Relaxed structures from a DFT study of these cases:
- Hf(NO3)4 adsorbed on a full inhibitor layer of (dimethylamino)trimethylsilane (bound by SiMe3(NMe2) + H* → SiC3H9* + C2H7N; 2.5 per nm²) on amorphous HfO2 with 6.7 OH per nm²
- the reaction Hf(NO3)4 → Hf(NO3)3* + NO3* at a full inhibitor layer of (dimethylamino)trimethylsilane (bound by SiMe3(NMe2) + H* → SiC3H9* + C2H7N; 2.5 per nm²) on amorphous HfO2 with 6.7 OH per nm²
- the reaction O-H* + Hf(NO3)4 → O-Hf(NO3)3* + HNO3 at a full inhibitor layer of (dimethylamino)trimethylsilane (bound by SiMe3(NMe2) + H* → SiC3H9* + C2H7N; 2.5 per nm²) on amorphous HfO2 with 6.7 OH per nm²
- the reaction O-[C3H9Si]* + Hf(NO3)4 → O-Hf(NO3)3* + [C3H9Si]NO3 at a full inhibitor layer of (dimethylamino)trimethylsilane (bound by SiMe3(NMe2) + H* → SiC3H9* + C2H7N; 2.5 per nm²) on amorphous HfO2 with 6.7 OH per nm²
- Hf(NO3)4 adsorbed on a full inhibitor layer of (dimethylamino)trimethylsilane (bound by SiMe3(NMe2) + H* → SiC3H9* + C2H7N; 2.5 per nm²), less one molecule per cell, on amorphous HfO2 with 6.7 OH per nm²
- the reaction Hf(NO3)4 → Hf(NO3)3* + NO3* at a full inhibitor layer of (dimethylamino)trimethylsilane (bound by SiMe3(NMe2) + H* → SiC3H9* + C2H7N; 2.5 per nm²), less one molecule per cell, on amorphous HfO2 with 6.7 OH per nm²
- the reaction O-H* + Hf(NO3)4 → O-Hf(NO3)3* + HNO3 at a full inhibitor layer of (dimethylamino)trimethylsilane (bound by SiMe3(NMe2) + H* → SiC3H9* + C2H7N; 2.5 per nm²), less one molecule per cell, on amorphous HfO2 with 6.7 OH per nm²
- the reaction O-[C3H9Si]* + Hf(NO3)4 → O-Hf(NO3)3* + [C3H9Si]NO3 at a full inhibitor layer of (dimethylamino)trimethylsilane (bound by SiMe3(NMe2) + H* → SiC3H9* + C2H7N; 2.5 per nm²), less one molecule per cell, on amorphous HfO2 with 6.7 OH per nm²

They can include metastable forms and reference structures, such as a clean host or a free molecule. Learned potentials proposed many of the starting structures, and made any amorphous part.

A slab (C9H38Hf29N4O75Si3), relaxed in r2SCAN+rVV10 with the first 49 atoms held:
158
Lattice="11.0452 0 0 -0.3012 10.8186 0 0 0 32.5" pbc="T T F"
H 3.936 6.808 6
O 4.147 7.473 6.655
H 0.503 1.544 7.021
H 2.618 3.776 7.005
O 1.034 0.885 7.479
O 1.971 3.436 7.627
H 6.892 8.544 7.691
O 1.544 9.102 7.869
O 9.528 8.735 8.066
Hf 3.057 7.979 8.209
H 4.377 10.627 8.22
O 2.018 6.307 8.3
O 4.565 9.685 8.312
O 6.901 8.257 8.61
Hf -0.088 9.996 8.559
O 10.165 4.413 8.75
Hf 2.333 1.742 8.914
O 4.261 1.958 8.916
Hf 1.026 4.792 8.981
H 6.879 6.044 8.958
O 9.872 0.572 9.287
O 6.962 5.309 9.578
O 7.571 2.533 9.751
Hf 8.725 8.243 9.782
O 1.72 0.124 9.932
Hf 5.617 9.168 10.042
O 1.548 3.061 10.13
Hf 8.717 4.309 10.109
O 3.958 7.954 10.117
Hf 5.618 2.347 10.356
O 9.403 6.454 10.389
O 10.53 9.066 10.431
O 5.564 0.263 10.567
Hf 8.797 1.012 10.78
O 7.66 9.826 10.836
O 0.983 5.385 10.872
O 5.046 4.194 10.951
O 6.887 7.56 10.973
O 9.74 2.813 11.216
Hf 6.206 5.764 11.69
O 1.466 8.172 11.661
Hf 0.733 10.249 11.7
Hf -0.152 6.857 11.828
Hf 0.517 3.438 11.92
O 7.726 4.499 11.956
O 4.279 2.079 12.061
O 6.846 1.814 12.203
Hf 3.387 7.977 12.179
O 5.192 9.052 12.168
O 9.945 0.18 12.264
O 0.979 1.488 12.333
O 4.174 6.125 12.346
O 10.287 5.036 12.606
O 2.765 10.191 12.574
Hf 5.186 0.313 12.656
Hf 7.423 8.703 12.747
Hf 4.04 3.95 12.831
O 9.414 8.074 12.877
O 2.059 4.045 13.154
O 6.73 6.904 13.44
O 6.748 10.455 13.495
Hf 7.424 3.172 13.578
O 5.79 4.382 13.648
O 0.405 9.886 13.74
Hf 10.753 1.073 13.977
O 0.346 6.832 13.975
O -0.048 3.16 14.199
O 3.062 8.061 14.223
O 8.832 1.818 14.332
O 4.213 10.802 14.549
O 3.823 2.689 14.649
Hf 10.289 5.102 14.594
Hf 2.262 10.067 14.734
O 8.274 4.814 14.792
O 6.434 1.858 14.865
O 7.917 8.685 14.902
Hf 10.199 8.652 14.889
O 1.557 1.191 14.999
Hf 1.912 3.293 15.098
H 5.464 5.335 15.087
Hf 7.838 0.227 15.174
O 3.279 5.106 15.211
Hf 7.434 6.668 15.287
Hf 1.987 6.753 15.343
O 9.554 10.562 15.334
O 0.837 5.002 15.808
O 1.074 8.572 15.792
Hf 4.768 1.492 15.908
O 9.521 6.772 15.87
O 5.689 5.787 15.955
O 3.352 0.027 16.643
O 6.5 0.213 16.771
H 10.784 2.763 16.76
H 0.291 1.111 17.032
O 5.358 3.158 17.101
Hf 4.134 4.88 17.107
H 4.88 8.569 17.139
O 2.75 3.195 17.151
O 2.895 6.604 17.208
H 6.307 3.211 17.287
O 7.479 7.471 17.296
H 2.702 0.092 17.351
O 8.21 2.983 17.377
O 9.721 4.57 17.369
O 9.877 8.771 17.425
C 0.142 2.074 17.499
N 8.53 4.136 17.549
O 0.506 10.148 17.757
O 7.707 5.035 17.886
H 6.707 7.437 17.873
Hf 9.331 6.733 17.988
H 2.666 7.052 18.049
C 4.891 8.919 18.175
H 10.405 1.965 18.258
N 10.674 9.492 18.263
Si 5.938 10.46 18.324
Si 1.651 2.721 18.364
H 3.853 9.13 18.437
H 0.794 4.93 18.56
O 0.262 7.001 18.627
H 8.202 9.558 18.599
H 4.513 1.432 18.841
H 5.202 8.101 18.829
O 4.531 5.27 18.994
C 7.571 10.246 19.147
H 8.384 0.393 19.198
H 2.57 0.492 19.287
C 5.401 0.99 19.284
C 1.252 4.259 19.276
H 6.12 1.797 19.436
O 10.427 9.42 19.448
C 2.21 1.463 19.621
O 2.118 7.509 19.62
H 2.144 4.741 19.669
N 0.932 7.209 19.758
O 9.392 5.453 19.857
O 8.443 7.372 19.863
H 0.556 4.097 20.1
H 1.296 1.262 20.193
H 7.08 4.175 20.224
H 7.478 9.868 20.167
H 5.114 0.605 20.267
H 2.941 1.882 20.313
Si 4.895 5.354 20.608
N 8.813 6.342 20.57
H 6.218 7.512 20.633
O 0.363 7.094 20.813
H 5.902 3.148 21.038
C 6.29 4.167 20.977
H 4.499 7.764 20.994
C 5.346 7.089 21.131
H 3.103 3.854 21.547
C 3.477 4.863 21.723
H 2.635 5.556 21.682
O 8.622 6.256 21.737
H 6.745 4.399 21.943
H 5.578 7.064 22.2
H 3.866 4.888 22.746

A slab (C9H38Hf28O63Si3), relaxed in r2SCAN+rVV10 with the first 49 atoms held:
141
Lattice="11.0452 0 0 -0.3012 10.8186 0 0 0 30" pbc="T T F"
H 3.936 6.808 6
O 4.147 7.473 6.655
H 0.503 1.544 7.021
H 2.618 3.776 7.005
O 1.034 0.885 7.479
O 1.971 3.436 7.627
H 6.892 8.544 7.691
O 1.544 9.102 7.87
O 9.528 8.735 8.066
Hf 3.057 7.979 8.209
H 4.377 10.627 8.22
O 2.018 6.307 8.3
O 4.565 9.685 8.312
O 6.901 8.257 8.61
Hf -0.088 9.996 8.559
O 10.165 4.413 8.75
Hf 2.333 1.742 8.914
O 4.261 1.958 8.916
Hf 1.026 4.792 8.981
H 6.879 6.044 8.958
O 9.872 0.572 9.287
O 6.962 5.309 9.578
O 7.571 2.533 9.751
Hf 8.725 8.243 9.782
O 1.72 0.124 9.932
Hf 5.617 9.168 10.042
O 1.548 3.061 10.13
Hf 8.717 4.309 10.109
O 3.958 7.954 10.117
Hf 5.618 2.347 10.356
O 9.403 6.454 10.389
O 10.53 9.066 10.431
O 5.564 0.263 10.567
Hf 8.797 1.012 10.78
O 7.66 9.826 10.836
O 0.983 5.385 10.872
O 5.046 4.194 10.951
O 6.887 7.56 10.973
O 9.74 2.813 11.216
Hf 6.206 5.764 11.69
O 1.466 8.172 11.661
Hf 0.733 10.249 11.7
Hf -0.152 6.857 11.828
Hf 0.517 3.438 11.92
O 7.726 4.499 11.956
O 4.279 2.079 12.061
O 6.846 1.814 12.203
Hf 3.387 7.977 12.179
O 5.192 9.052 12.168
O 9.967 0.183 12.262
O 0.999 1.495 12.35
O 4.184 6.127 12.353
Hf 5.173 0.304 12.643
O 10.285 5.046 12.599
O 2.786 10.195 12.57
Hf 7.384 8.702 12.746
Hf 4.042 3.953 12.818
O 9.402 8.107 12.795
O 2.07 4.025 13.15
O 6.752 6.889 13.474
O 6.716 10.472 13.469
Hf 7.482 3.152 13.582
O 5.805 4.313 13.618
O 0.441 9.91 13.731
O 0.369 6.886 13.93
Hf 10.79 1.073 13.996
O -0.055 3.166 14.208
O 2.99 8.096 14.238
O 8.861 1.755 14.302
Hf 10.222 5.163 14.586
O 4.213 10.8 14.56
O 3.847 2.765 14.796
O 8.288 4.684 14.835
Hf 10.135 8.607 14.752
Hf 2.25 10.072 14.758
O 6.484 1.867 14.936
O 7.922 8.779 14.854
H 5.781 4.807 15.049
Hf 7.9 0.166 15.141
O 1.556 1.235 15.076
Hf 1.867 3.357 15.107
O 3.209 5.213 15.173
Hf 7.399 6.67 15.369
Hf 1.904 6.815 15.382
O 9.614 10.536 15.389
O 9.438 6.847 15.621
O 0.745 5.047 15.825
Hf 4.82 1.462 15.905
O 0.982 8.639 15.869
O 5.883 5.27 15.951
O 3.08 10.814 16.689
O 6.721 0.173 16.86
O 6.541 7.572 16.926
H 6.451 8.528 16.89
Hf 4.167 4.875 16.984
H 10.5 2.767 17.249
O 2.548 3.45 17.161
O 2.95 6.656 17.203
H 2.724 0.169 17.369
H 0.33 1.238 17.396
O 5.119 2.933 17.393
H 6.002 3.058 17.754
C 0.085 2.168 17.916
H 2.947 7.167 18.015
H 9.273 10.387 18.047
H 8.359 8.872 18.126
Si 7.155 0.006 18.463
Si 1.595 3.11 18.488
H 7.974 2.367 18.565
H 0.514 5.32 18.6
C 8.455 9.871 18.558
H 10.52 1.915 18.788
O 4.613 5.301 18.85
H 5.314 8.957 18.86
C 7.421 1.697 19.232
H 4.537 10.502 19.231
H 2.764 1.052 19.305
C 1.069 4.696 19.303
H 6.9 7.165 19.347
C 5.468 9.936 19.319
H 6.48 2.175 19.515
H 8.747 9.747 19.605
C 2.594 2.068 19.67
H 1.935 5.262 19.652
H 3.571 2.524 19.84
H 8.014 1.601 20.146
H 7.491 5.711 20.147
H 3.674 7.974 20.116
H 0.428 4.495 20.166
C 6.778 6.536 20.231
Si 5.037 5.873 20.32
H 5.672 9.78 20.381
H 2.088 1.981 20.636
C 3.822 7.194 20.866
H 2.846 6.761 21.1
H 7.045 7.114 21.119
H 5.61 3.66 21.308
C 4.957 4.493 21.581
H 3.942 4.103 21.688
H 4.178 7.695 21.771
H 5.278 4.852 22.563

A slab (C9H38Hf29N4O75Si3), relaxed in r2SCAN+rVV10 with the first 49 atoms held:
158
Lattice="11.0452 0 0 -0.3012 10.8186 0 0 0 32.5" pbc="T T F"
H 3.936 6.808 6
O 4.147 7.473 6.655
H 0.503 1.544 7.021
H 2.618 3.776 7.005
O 1.034 0.885 7.479
O 1.971 3.436 7.627
H 6.892 8.544 7.691
O 1.544 9.102 7.869
O 9.528 8.735 8.066
Hf 3.057 7.979 8.209
H 4.377 10.627 8.22
O 2.018 6.307 8.3
O 4.565 9.685 8.312
O 6.901 8.257 8.61
Hf -0.088 9.996 8.559
O 10.165 4.413 8.75
Hf 2.333 1.742 8.914
O 4.261 1.958 8.916
Hf 1.026 4.792 8.981
H 6.879 6.044 8.958
O 9.872 0.572 9.287
O 6.962 5.309 9.578
O 7.571 2.533 9.751
Hf 8.725 8.243 9.782
O 1.72 0.124 9.932
Hf 5.617 9.168 10.042
O 1.548 3.061 10.13
Hf 8.717 4.309 10.109
O 3.958 7.954 10.117
Hf 5.618 2.347 10.356
O 9.403 6.454 10.389
O 10.53 9.066 10.431
O 5.564 0.263 10.567
Hf 8.797 1.012 10.78
O 7.66 9.826 10.836
O 0.983 5.385 10.872
O 5.046 4.194 10.951
O 6.887 7.56 10.973
O 9.74 2.813 11.216
Hf 6.206 5.764 11.69
O 1.466 8.172 11.661
Hf 0.733 10.249 11.7
Hf -0.152 6.857 11.828
Hf 0.517 3.438 11.92
O 7.726 4.499 11.956
O 4.279 2.079 12.061
O 6.846 1.814 12.203
Hf 3.387 7.977 12.179
O 5.192 9.052 12.168
O 9.975 0.179 12.26
O 0.998 1.5 12.344
O 4.183 6.127 12.358
Hf 5.178 0.306 12.637
O 10.299 5.05 12.622
O 2.788 10.194 12.57
Hf 7.386 8.697 12.745
Hf 4.04 3.943 12.806
O 9.401 8.11 12.784
O 2.072 4.019 13.145
O 6.773 6.88 13.488
O 6.715 10.471 13.455
Hf 7.488 3.172 13.589
O 5.799 4.323 13.595
O 0.446 9.906 13.731
O 0.371 6.912 13.941
Hf 10.8 1.072 13.989
O -0.053 3.17 14.248
O 2.983 8.091 14.233
O 8.873 1.763 14.264
O 4.509 0.018 14.55
Hf 10.211 5.191 14.614
Hf 10.128 8.608 14.74
O 3.875 2.783 14.835
O 8.275 4.696 14.838
O 7.936 8.799 14.845
Hf 2.255 10.102 14.757
O 6.508 1.888 14.949
O 1.596 1.218 15.035
H 5.728 4.853 15
Hf 7.91 0.181 15.108
Hf 1.858 3.357 15.115
O 3.14 5.141 15.227
Hf 7.339 6.713 15.406
Hf 1.922 6.863 15.417
O 9.622 10.549 15.388
O 9.401 6.875 15.619
Hf 4.851 1.463 15.919
O 0.733 5.104 15.859
O 5.816 5.291 15.913
O 0.983 8.646 15.898
O 6.125 7.789 16.627
H 6.217 8.749 16.659
O 3.145 10.768 16.691
O 6.703 0.114 16.803
Hf 4.105 4.852 16.971
O 3.362 6.894 17.032
H 4.136 7.495 16.987
H 10.801 1.881 17.084
O 2.455 3.393 17.146
O 5.057 2.922 17.449
H 0.908 0.639 17.483
H 8.875 2.143 17.47
H 2.611 10.769 17.49
C 0.416 1.528 17.88
H 7.387 2.887 17.998
H 9.155 9.957 17.961
O 8.113 6.146 18.126
Si 7.335 0.412 18.321
C 8.111 2.113 18.25
H 5.334 2.819 18.365
Si 1.581 2.866 18.458
H 10.78 4.502 18.459
O 6.009 5.732 18.503
H 2.087 8.542 18.613
H 10.817 1.228 18.711
H 7.898 8.942 18.691
C 8.336 9.945 18.686
N 7.203 6.001 18.904
O 3.724 5.012 19.014
C 0.564 4.271 19.133
H 10.537 7.038 19.14
H 8.598 2.385 19.191
H 1.182 5.166 19.211
H 1.134 9.906 19.213
H 5.104 10.148 19.326
H 3.143 1.181 19.397
C 5.955 0.247 19.544
H 5.248 1.075 19.527
C 1.84 9.123 19.506
H 8.765 10.132 19.675
C 2.649 2.079 19.771
H 2.748 9.595 19.887
H 0.147 4.037 20.117
O 4.891 7.724 20.089
H 3.413 2.749 20.16
O 5.976 3.588 20.152
O 7.287 6.087 20.162
C 10.485 7.33 20.19
H 9.703 8.09 20.273
Hf 4.926 5.528 20.359
H 6.334 0.175 20.565
H 2.016 1.77 20.609
H 10.163 6.469 20.773
Si 1.021 8.068 20.778
O 2.269 6.797 20.912
N 4.77 8.003 21.348
N 6.202 3.414 21.422
O 3.076 4.958 21.708
N 2.106 5.726 21.704
O 6.839 2.503 21.848
O 4.562 9.107 21.755
O 5.673 4.33 22.136
O 4.86 6.976 22.103
O 1.096 5.579 22.328
H 0.341 9.762 22.394
C 0.934 8.846 22.455
H 1.928 9.122 22.813
H 0.462 8.194 23.191

A slab (C6H29Hf29N3O72Si2), relaxed in r2SCAN+rVV10 with the first 49 atoms held:
141
Lattice="11.0452 0 0 -0.3012 10.8186 0 0 0 32.5" pbc="T T F"
H 3.936 6.808 6
O 4.147 7.473 6.655
H 0.503 1.544 7.021
H 2.618 3.776 7.005
O 1.034 0.885 7.479
O 1.971 3.436 7.627
H 6.892 8.544 7.691
O 1.544 9.102 7.869
O 9.528 8.735 8.066
Hf 3.057 7.979 8.209
H 4.377 10.627 8.22
O 2.018 6.307 8.3
O 4.565 9.685 8.312
O 6.901 8.257 8.61
Hf -0.088 9.996 8.559
O 10.165 4.413 8.75
Hf 2.333 1.742 8.914
O 4.261 1.958 8.916
Hf 1.026 4.792 8.981
H 6.879 6.044 8.958
O 9.872 0.572 9.287
O 6.962 5.309 9.578
O 7.571 2.533 9.751
Hf 8.725 8.243 9.782
O 1.72 0.124 9.932
Hf 5.617 9.168 10.042
O 1.548 3.061 10.13
Hf 8.717 4.309 10.109
O 3.958 7.954 10.117
Hf 5.618 2.347 10.356
O 9.403 6.454 10.389
O 10.53 9.066 10.431
O 5.564 0.263 10.567
Hf 8.797 1.012 10.78
O 7.66 9.826 10.836
O 0.983 5.385 10.872
O 5.046 4.194 10.951
O 6.887 7.56 10.973
O 9.74 2.813 11.216
Hf 6.206 5.764 11.69
O 1.466 8.172 11.661
Hf 0.733 10.249 11.7
Hf -0.152 6.857 11.828
Hf 0.517 3.438 11.92
O 7.726 4.499 11.956
O 4.279 2.079 12.061
O 6.846 1.814 12.203
Hf 3.387 7.977 12.179
O 5.192 9.052 12.168
O 9.961 0.178 12.259
O 0.989 1.487 12.343
O 4.178 6.123 12.345
Hf 5.167 0.306 12.639
O 10.284 5.04 12.583
O 2.789 10.189 12.553
Hf 4.037 3.968 12.815
O 9.397 8.113 12.825
Hf 7.379 8.676 12.76
O 2.075 3.958 13.157
O 6.791 6.853 13.459
O 6.71 10.443 13.494
Hf 7.46 3.145 13.581
O 5.797 4.333 13.61
O 0.445 9.912 13.733
O 0.389 6.872 13.902
Hf 10.78 1.069 13.982
O -0.07 3.155 14.203
O 3.001 8.125 14.25
O 8.85 1.758 14.29
O 4.462 0.098 14.527
Hf 10.256 5.149 14.564
O 8.283 4.738 14.818
Hf 10.16 8.615 14.767
Hf 2.255 10.091 14.774
O 6.478 1.874 14.917
H 5.665 5.112 14.895
O 7.868 8.7 14.945
O 3.883 2.842 14.981
Hf 7.876 0.181 15.147
O 1.553 1.234 15.072
Hf 1.867 3.328 15.139
O 3.209 5.255 15.076
Hf 7.505 6.614 15.363
Hf 1.9 6.813 15.37
O 9.584 10.521 15.358
O 9.529 6.832 15.629
O 0.765 5.034 15.78
O 5.779 5.547 15.814
O 0.97 8.639 15.861
Hf 4.871 1.426 15.996
O 3.144 10.776 16.693
O 6.667 0.236 16.847
Hf 4.143 4.815 16.868
H 9.228 1.963 17.177
O 2.459 3.511 17.198
O 2.815 6.523 17.226
O 5.136 2.974 17.432
H 7.832 2.986 17.508
O 7.47 6.803 17.531
H 3.06 10.328 17.545
H 0.558 1.213 17.64
H 8.398 6.929 17.778
C 8.435 2.169 17.908
H 9.318 10.21 17.861
H 10.491 4.291 18.058
H 2.701 6.932 18.086
H 5.756 3.104 18.159
Si 7.487 0.591 18.272
O 5.352 8.451 18.398
H 8.05 9.103 18.41
O 4.949 5.572 18.484
C 8.477 10.096 18.55
C 0.99 1.487 18.608
Si 1.631 3.237 18.637
H 0.57 5.482 18.702
H 1.788 0.771 18.814
H 8.932 2.536 18.809
C 0.224 4.451 18.806
O 3.443 9.238 19.13
N 4.388 8.487 19.243
H 5.236 0.813 19.31
Hf 6.322 6.623 19.31
H 0.221 1.353 19.373
O 7.189 4.522 19.611
H 8.877 10.165 19.565
C 6.265 0.729 19.669
H 10.807 4.355 19.794
H 3.69 2.8 19.955
C 2.827 3.466 20.046
H 3.2 4.49 20.121
O 8.487 6.85 20.051
O 4.486 7.65 20.19
H 6.477 1.593 20.302
H 6.019 10.662 20.307
O 7.023 8.276 20.714
N 6.834 4.492 20.843
N 8.24 7.875 20.792
H 2.329 3.227 20.989
O 6.223 5.563 21.226
O 9.065 8.402 21.475
O 7.039 3.566 21.57

A slab (C6H30Hf29N4O75Si2), relaxed in r2SCAN+rVV10 with the first 49 atoms held:
146
Lattice="11.0452 0 0 -0.3012 10.8186 0 0 0 30" pbc="T T F"
H 3.936 6.808 6
O 4.147 7.473 6.655
H 0.503 1.544 7.021
H 2.618 3.776 7.005
O 1.034 0.885 7.479
O 1.971 3.436 7.627
H 6.892 8.544 7.691
O 1.544 9.102 7.87
O 9.528 8.735 8.066
Hf 3.057 7.979 8.209
H 4.377 10.627 8.22
O 2.018 6.307 8.3
O 4.565 9.685 8.312
O 6.901 8.257 8.61
Hf -0.088 9.996 8.559
O 10.165 4.413 8.75
Hf 2.333 1.742 8.914
O 4.261 1.958 8.916
Hf 1.026 4.792 8.981
H 6.879 6.044 8.958
O 9.872 0.572 9.287
O 6.962 5.309 9.578
O 7.571 2.533 9.751
Hf 8.725 8.243 9.782
O 1.72 0.124 9.932
Hf 5.617 9.168 10.042
O 1.548 3.061 10.13
Hf 8.717 4.309 10.109
O 3.958 7.954 10.117
Hf 5.618 2.347 10.356
O 9.403 6.454 10.389
O 10.53 9.066 10.431
O 5.564 0.263 10.567
Hf 8.797 1.012 10.78
O 7.66 9.826 10.836
O 0.983 5.385 10.872
O 5.046 4.194 10.951
O 6.887 7.56 10.973
O 9.74 2.813 11.216
Hf 6.206 5.764 11.69
O 1.466 8.172 11.661
Hf 0.733 10.249 11.7
Hf -0.152 6.857 11.828
Hf 0.517 3.438 11.92
O 7.726 4.499 11.956
O 4.279 2.079 12.061
O 6.846 1.814 12.203
Hf 3.387 7.977 12.179
O 5.192 9.052 12.168
O 10.003 0.177 12.223
O 1.021 1.504 12.342
O 4.19 6.126 12.352
Hf 5.169 0.292 12.631
O 10.279 5.046 12.593
O 2.798 10.185 12.555
Hf 4.029 3.958 12.811
O 9.407 8.11 12.811
Hf 7.391 8.702 12.751
O 2.06 4.035 13.153
O 6.773 6.879 13.483
O 6.715 10.465 13.49
Hf 7.457 3.156 13.598
O 5.782 4.309 13.644
O 0.458 9.902 13.717
O 0.387 6.875 13.921
Hf 10.797 1.086 13.96
O 8.848 1.755 14.193
O -0.064 3.172 14.208
O 3.024 8.099 14.248
O 4.5 0.013 14.544
Hf 10.23 5.158 14.576
Hf 2.24 10.069 14.748
O 3.833 2.766 14.761
O 8.264 4.739 14.81
Hf 10.167 8.604 14.774
O 7.914 8.742 14.875
H 5.723 4.996 15.009
O 1.552 1.244 15.066
O 6.53 1.839 15.121
Hf 1.853 3.36 15.115
Hf 7.95 0.181 15.152
O 3.228 5.21 15.162
O 9.64 10.535 15.276
Hf 7.464 6.7 15.372
Hf 1.922 6.803 15.384
O 9.475 6.831 15.624
O 0.758 5.057 15.81
O 1 8.629 15.846
Hf 4.74 1.493 15.905
O 5.832 5.46 15.914
H 5.53 9.663 16.083
O 6.079 10.297 16.571
O 3.066 10.785 16.654
Hf 4.166 4.879 16.993
O 8.526 1.056 17.12
H 10.992 1.804 17.185
O 2.55 3.457 17.15
O 2.927 6.621 17.237
O 6.768 7.638 17.19
H 2.782 0.044 17.416
O 5.083 2.966 17.378
H 10.353 3.449 17.449
O 8.806 9.152 17.521
H 6.219 6.996 17.675
H 5.955 3.098 17.784
N 7.772 1.662 17.942
C 10.937 2.64 17.889
O 7.75 2.874 18.005
H 2.928 7.182 18.022
O 10.68 9.931 18.34
Hf 6.787 9.474 18.442
N 9.497 9.8 18.408
Si 1.577 3.135 18.488
O 7.045 0.951 18.694
O 5.017 5.446 18.684
O 4.906 8.374 18.729
H 10.381 2.269 18.756
H 0.943 5.469 18.942
N 4.108 9.361 18.993
O 4.689 10.475 19.013
H 1.806 0.753 19.078
O 2.931 9.18 19.164
O 8.767 10.267 19.339
H 3.347 1.589 19.358
C 2.264 1.682 19.426
H 7.885 5.431 19.365
C 1.466 4.692 19.504
H 2.441 5.087 19.8
O 7.559 7.928 19.806
H 5.239 2.643 20.179
Si 5.546 5.123 20.223
H 7.719 3.976 20.347
C 7.418 5.022 20.262
H 0.899 4.5 20.419
H 2.014 1.756 20.488
O 6.56 9.624 20.647
C 4.917 3.469 20.817
H 3.831 3.43 20.909
N 7.244 8.561 20.888
H 7.829 5.563 21.116
H 4.995 7.435 21.062
C 4.84 6.407 21.385
H 3.76 6.267 21.48
H 5.333 3.285 21.812
O 7.552 8.199 21.978
H 5.27 6.298 22.384

A slab (C6H30Hf28O63Si2), relaxed in r2SCAN+rVV10 with the first 49 atoms held:
129
Lattice="11.0452 0 0 -0.3012 10.8186 0 0 0 30" pbc="T T F"
H 3.936 6.808 6
O 4.147 7.473 6.655
H 0.503 1.544 7.021
H 2.618 3.776 7.005
O 1.034 0.885 7.479
O 1.971 3.436 7.627
H 6.892 8.544 7.691
O 1.544 9.102 7.87
O 9.528 8.735 8.066
Hf 3.057 7.979 8.209
H 4.377 10.627 8.22
O 2.018 6.307 8.3
O 4.565 9.685 8.312
O 6.901 8.257 8.61
Hf -0.088 9.996 8.559
O 10.165 4.413 8.75
Hf 2.333 1.742 8.914
O 4.261 1.958 8.916
Hf 1.026 4.792 8.981
H 6.879 6.044 8.958
O 9.872 0.572 9.287
O 6.962 5.309 9.578
O 7.571 2.533 9.751
Hf 8.725 8.243 9.782
O 1.72 0.124 9.932
Hf 5.617 9.168 10.042
O 1.548 3.061 10.13
Hf 8.717 4.309 10.109
O 3.958 7.954 10.117
Hf 5.618 2.347 10.356
O 9.403 6.454 10.389
O 10.53 9.066 10.431
O 5.564 0.263 10.567
Hf 8.797 1.012 10.78
O 7.66 9.826 10.836
O 0.983 5.385 10.872
O 5.046 4.194 10.951
O 6.887 7.56 10.973
O 9.74 2.813 11.216
Hf 6.206 5.764 11.69
O 1.466 8.172 11.661
Hf 0.733 10.249 11.7
Hf -0.152 6.857 11.828
Hf 0.517 3.438 11.92
O 7.726 4.499 11.956
O 4.279 2.079 12.061
O 6.846 1.814 12.203
Hf 3.387 7.977 12.179
O 5.192 9.052 12.168
O 9.966 0.175 12.262
O 0.994 1.491 12.349
O 4.181 6.121 12.349
Hf 5.162 0.299 12.628
O 10.292 5.044 12.602
O 2.786 10.186 12.55
Hf 7.387 8.704 12.741
Hf 4.043 3.959 12.819
O 9.408 8.102 12.789
O 2.077 3.982 13.153
O 6.753 6.897 13.473
O 6.703 10.47 13.48
Hf 7.494 3.15 13.592
O 5.811 4.309 13.606
O 0.446 9.913 13.732
O 0.379 6.887 13.926
Hf 10.789 1.072 13.994
O -0.057 3.164 14.217
O 2.999 8.111 14.242
O 8.864 1.744 14.269
O 4.467 0.068 14.526
Hf 10.23 5.164 14.587
Hf 10.146 8.612 14.749
O 8.29 4.706 14.821
O 7.95 8.781 14.832
Hf 2.249 10.084 14.755
O 3.886 2.812 14.913
H 5.796 4.889 14.934
O 6.55 1.901 15.048
Hf 7.903 0.153 15.14
O 1.563 1.236 15.079
Hf 1.873 3.344 15.12
O 3.216 5.231 15.109
Hf 7.423 6.715 15.375
Hf 1.906 6.824 15.381
O 9.623 10.537 15.401
O 9.461 6.855 15.631
O 0.761 5.052 15.817
O 5.879 5.336 15.861
O 0.99 8.639 15.871
Hf 4.868 1.414 15.965
O 3.096 10.764 16.69
O 6.211 10.805 16.691
Hf 4.193 4.822 16.87
O 6.607 7.728 16.908
H 6.079 9.888 16.993
O 2.518 3.481 17.184
O 2.955 6.573 17.197
H 0.097 1.526 17.331
H 10.38 3.131 17.296
H 2.772 0.056 17.411
O 5.108 2.92 17.473
H 5.992 7.254 17.483
C 10.972 2.442 17.906
H 5.985 3.017 17.858
H 7.717 4.206 17.879
H 3.048 7.079 18.006
H 8.263 5.845 18.207
Si 1.524 3.213 18.495
O 5.014 5.596 18.53
C 7.838 4.95 18.673
H 0.725 5.54 18.686
H 10.358 2.172 18.77
H 2.428 1.017 19.285
H 8.591 4.566 19.367
C 1.191 4.825 19.367
Si 6.25 5.383 19.586
C 2.395 2.043 19.661
H 2.116 5.267 19.749
H 3.424 2.364 19.835
H 6.79 7.779 19.847
H 0.52 4.673 20.217
H 5.777 3.027 20.272
C 6.535 6.965 20.531
H 1.884 2.013 20.627
C 5.826 3.998 20.772
H 5.646 7.26 21.092
H 4.855 4.173 21.242
H 7.36 6.859 21.241
H 6.57 3.919 21.568
